LDA predicts that an NbOI2-type monolayer of NbOI2 (at -2% strain along the metal-oxygen chain axis with the other axis held, in a form with no polar shift, on the polar form's lattice) (remark: not checked against measurements; it has no polar well) has an energy difference ΔE (this structure minus the polar one) of 0.0 meV per 8-atom cell.